Computed values

We ran r²SCAN+rVV10 on amorphous In28.57Zn14.29O57.14 (at.%) (remark: a learned potential made the glass) and found that its harmonic heat capacity at 500 K is 0.446 J/g·K and its harmonic heat capacity at 600 K is 0.457 J/g·K.

We ran r²SCAN+rVV10 on amorphous Si12Sb19Te28Se41 (remark: a learned potential made the glass) and found that its harmonic heat capacity at 500 K is 0.258 J/g·K and its harmonic heat capacity at 600 K is 0.260 J/g·K.

When amorphous Si78C22 (at.%, mass density 2.515 g cm⁻³) is calculated with r²SCAN+rVV10 (remark: a learned potential made the glass), the harmonic heat capacity at 500 K is 0.891 J/g·K and the harmonic heat capacity at 600 K is 0.925 J/g·K.

When amorphous Ge6Sb37Te57 is calculated with r²SCAN+rVV10 (remark: a learned potential made the glass), the harmonic heat capacity at 100 K is 0.172 J/g·K, the harmonic heat capacity at 150 K is 0.188 J/g·K, the harmonic heat capacity at 200 K is 0.195 J/g·K, the harmonic heat capacity at 250 K is 0.198 J/g·K, the harmonic heat capacity at 300 K is 0.200 J/g·K and the harmonic heat capacity at 400 K is 0.202 J/g·K.

We ran r²SCAN+rVV10 on amorphous Ga13Se87 (remark: a learned potential made the glass) and found that its harmonic heat capacity at 100 K is 0.229 J/g·K, its harmonic heat capacity at 150 K is 0.269 J/g·K, its harmonic heat capacity at 200 K is 0.289 J/g·K, its harmonic heat capacity at 250 K is 0.300 J/g·K, its harmonic heat capacity at 300 K is 0.306 J/g·K and its harmonic heat capacity at 400 K is 0.312 J/g·K.

When amorphous Si76N24 (at.%, mass density 2.488 g cm⁻³) is calculated with r²SCAN+rVV10 (remark: a learned potential made the glass), the harmonic heat capacity at 100 K is 0.251 J/g·K, the harmonic heat capacity at 150 K is 0.417 J/g·K, the harmonic heat capacity at 200 K is 0.549 J/g·K, the harmonic heat capacity at 250 K is 0.648 J/g·K, the harmonic heat capacity at 300 K is 0.722 J/g·K and the harmonic heat capacity at 400 K is 0.819 J/g·K.

We ran r2SCAN on W57Cu43 glass (remark: a learned potential made the glass; the alloy has partly unmixed; some cells are partly ordered) and found that its harmonic heat capacity at 500 K is 0.185 J/g·K and its harmonic heat capacity at 600 K is 0.186 J/g·K.

We ran r²SCAN+rVV10 on amorphous (Al2O3)0.315(SiO2)0.601(P2O5)0.084 (remark: a learned potential made the glass) and found that its harmonic heat capacity at 100 K is 0.257 J/g·K, its harmonic heat capacity at 150 K is 0.415 J/g·K, its harmonic heat capacity at 200 K is 0.549 J/g·K, its harmonic heat capacity at 250 K is 0.661 J/g·K, its harmonic heat capacity at 300 K is 0.754 J/g·K and its harmonic heat capacity at 400 K is 0.892 J/g·K.

We ran r2SCAN on amorphous Ta71Ni18Ti11 (remark: a learned potential made the glass) and found that its harmonic heat capacity at 100 K is 0.122 J/g·K, its harmonic heat capacity at 150 K is 0.146 J/g·K, its harmonic heat capacity at 200 K is 0.157 J/g·K, its harmonic heat capacity at 250 K is 0.162 J/g·K, its harmonic heat capacity at 300 K is 0.165 J/g·K and its harmonic heat capacity at 400 K is 0.169 J/g·K.

We ran r2SCAN on amorphous Fe76B16Si8 (remark: a learned potential made the glass) and found that its harmonic heat capacity at 100 K is 0.232 J/g·K, its harmonic heat capacity at 150 K is 0.336 J/g·K, its harmonic heat capacity at 200 K is 0.399 J/g·K, its harmonic heat capacity at 250 K is 0.438 J/g·K, its harmonic heat capacity at 300 K is 0.463 J/g·K and its harmonic heat capacity at 400 K is 0.492 J/g·K.

We ran r2SCAN on Co86Zr14 glass (remark: a learned potential made the glass; some cells are partly ordered) and found that its harmonic heat capacity at 500 K is 0.383 J/g·K and its harmonic heat capacity at 600 K is 0.386 J/g·K.

When amorphous Si23C20N31H26 (at.%, mass density 2.621 g cm⁻³) is calculated with r²SCAN+rVV10 (remark: a learned potential made the glass), the harmonic heat capacity at 500 K is 1.19 J/g·K and the harmonic heat capacity at 600 K is 1.30 J/g·K.

When amorphous Ge10Sb8Te82 is calculated with r²SCAN+rVV10 (remark: a learned potential made the glass), the harmonic heat capacity at 500 K is 0.203 J/g·K and the harmonic heat capacity at 600 K is 0.204 J/g·K.

When amorphous (Ta2O5)0.389(WO3)0.347(GeO2)0.264 is calculated with r²SCAN+rVV10 (remark: a learned potential made the glass), the harmonic heat capacity at 100 K is 0.139 J/g·K, the harmonic heat capacity at 150 K is 0.202 J/g·K, the harmonic heat capacity at 200 K is 0.251 J/g·K, the harmonic heat capacity at 250 K is 0.288 J/g·K, the harmonic heat capacity at 300 K is 0.317 J/g·K and the harmonic heat capacity at 400 K is 0.355 J/g·K.

When amorphous Ti74Nb20Bi6 oxide is calculated with r²SCAN+rVV10 (remark: a learned potential made the glass), the harmonic heat capacity at 500 K is 0.676 J/g·K and the harmonic heat capacity at 600 K is 0.701 J/g·K.

We ran r2SCAN on Fe73B22C5 glass (remark: a learned potential made the glass) and found that its harmonic heat capacity at 100 K is 0.228 J/g·K, its harmonic heat capacity at 150 K is 0.336 J/g·K, its harmonic heat capacity at 200 K is 0.404 J/g·K, its harmonic heat capacity at 250 K is 0.449 J/g·K, its harmonic heat capacity at 300 K is 0.479 J/g·K and its harmonic heat capacity at 400 K is 0.514 J/g·K.

When amorphous Si30N39H31 (at.%, mass density 2.412 g cm⁻³) is calculated with r²SCAN+rVV10 (remark: a learned potential made the glass), the harmonic heat capacity at 100 K is 0.221 J/g·K, the harmonic heat capacity at 150 K is 0.395 J/g·K, the harmonic heat capacity at 200 K is 0.560 J/g·K, the harmonic heat capacity at 250 K is 0.710 J/g·K, the harmonic heat capacity at 300 K is 0.841 J/g·K and the harmonic heat capacity at 400 K is 1.05 J/g·K.

We ran r²SCAN+rVV10 on amorphous (SiO2)0.701(Na2O)0.195(B2O3)0.104 (remark: a learned potential made the glass) and found that its harmonic heat capacity at 500 K is 1.04 J/g·K and its harmonic heat capacity at 600 K is 1.10 J/g·K.

When amorphous Fe69P24B7 is calculated with r2SCAN (remark: a learned potential made the glass), the harmonic heat capacity at 500 K is 0.508 J/g·K and the harmonic heat capacity at 600 K is 0.516 J/g·K.

When amorphous Si0.84Zr0.16O0.669N0.887 is calculated with r²SCAN+rVV10 (remark: a learned potential made the glass), the harmonic heat capacity at 500 K is 0.823 J/g·K and the harmonic heat capacity at 600 K is 0.877 J/g·K.

We ran r²SCAN+rVV10 on amorphous (Al2O3)0.408(SiO2)0.394(CaO)0.197 (remark: a learned potential made the glass) and found that its harmonic heat capacity at 500 K is 0.973 J/g·K and its harmonic heat capacity at 600 K is 1.03 J/g·K.

When amorphous (SiO2)0.688(MgO)0.271(La2O3)0.042 is calculated with r²SCAN+rVV10 (remark: a learned potential made the glass), the harmonic heat capacity at 500 K is 0.865 J/g·K and the harmonic heat capacity at 600 K is 0.915 J/g·K.

When amorphous Al0.74Si0.18Ba0.08O0.874N0.45 is calculated with r²SCAN+rVV10 (remark: a learned potential made the glass), the harmonic heat capacity at 500 K is 0.850 J/g·K and the harmonic heat capacity at 600 K is 0.897 J/g·K.

When amorphous (In2O3)0.351(ZnO)0.649 is calculated with r²SCAN+rVV10 (remark: a learned potential made the glass), the harmonic heat capacity at 100 K is 0.192 J/g·K, the harmonic heat capacity at 150 K is 0.274 J/g·K, the harmonic heat capacity at 200 K is 0.335 J/g·K, the harmonic heat capacity at 250 K is 0.378 J/g·K, the harmonic heat capacity at 300 K is 0.409 J/g·K and the harmonic heat capacity at 400 K is 0.445 J/g·K.

When amorphous Hf36Sc26Zr23Al15 oxide is calculated with r²SCAN+rVV10 (remark: a learned potential made the glass), the harmonic heat capacity at 100 K is 0.150 J/g·K, the harmonic heat capacity at 150 K is 0.238 J/g·K, the harmonic heat capacity at 200 K is 0.308 J/g·K, the harmonic heat capacity at 250 K is 0.360 J/g·K, the harmonic heat capacity at 300 K is 0.398 J/g·K and the harmonic heat capacity at 400 K is 0.448 J/g·K.

When amorphous Ta52Ba19Ti17Ge12 oxide is calculated with r²SCAN+rVV10 (remark: a learned potential made the glass), the harmonic heat capacity at 500 K is 0.398 J/g·K and the harmonic heat capacity at 600 K is 0.412 J/g·K.

We ran r²SCAN+rVV10 on amorphous Ge39Si11S50 (remark: a learned potential made the glass) and found that its harmonic heat capacity at 100 K is 0.274 J/g·K, its harmonic heat capacity at 150 K is 0.359 J/g·K, its harmonic heat capacity at 200 K is 0.411 J/g·K, its harmonic heat capacity at 250 K is 0.444 J/g·K, its harmonic heat capacity at 300 K is 0.465 J/g·K and its harmonic heat capacity at 400 K is 0.489 J/g·K.

We ran r2SCAN on Co70Ga20B10 glass (at.%) (remark: a learned potential made the glass; some cells are partly ordered) and found that its harmonic heat capacity at 500 K is 0.424 J/g·K and its harmonic heat capacity at 600 K is 0.429 J/g·K.

We ran r²SCAN+rVV10 on amorphous Ta59Ba23Si18 oxide (remark: a learned potential made the glass) and found that its harmonic heat capacity at 500 K is 0.376 J/g·K and its harmonic heat capacity at 600 K is 0.391 J/g·K.

When amorphous Al0.5Si0.5O1.295N0.304 is calculated with r²SCAN+rVV10 (remark: a learned potential made the glass), the harmonic heat capacity at 100 K is 0.225 J/g·K, the harmonic heat capacity at 150 K is 0.388 J/g·K, the harmonic heat capacity at 200 K is 0.531 J/g·K, the harmonic heat capacity at 250 K is 0.652 J/g·K, the harmonic heat capacity at 300 K is 0.751 J/g·K and the harmonic heat capacity at 400 K is 0.895 J/g·K.

When amorphous Fe51P23Co18B8 is calculated with r2SCAN (remark: a learned potential made the glass), the harmonic heat capacity at 100 K is 0.244 J/g·K, the harmonic heat capacity at 150 K is 0.344 J/g·K, the harmonic heat capacity at 200 K is 0.404 J/g·K, the harmonic heat capacity at 250 K is 0.440 J/g·K, the harmonic heat capacity at 300 K is 0.463 J/g·K and the harmonic heat capacity at 400 K is 0.489 J/g·K.

When amorphous (Bi2O3)0.493(PbO)0.507 is calculated with r²SCAN+rVV10 (remark: a learned potential made the glass; the cells have voids), the harmonic heat capacity at 500 K is 0.238 J/g·K and the harmonic heat capacity at 600 K is 0.242 J/g·K.